## ordered K0.25Rb0.75NaTe (P-43m, No. 215)
r2SCAN meta-GGA results
remark: doubtful: it includes the strain energy of another functional's geometry
ΔE_mix vs. F-43m RbNaTe and F-43m KNaTe: 1.373 meV atom⁻¹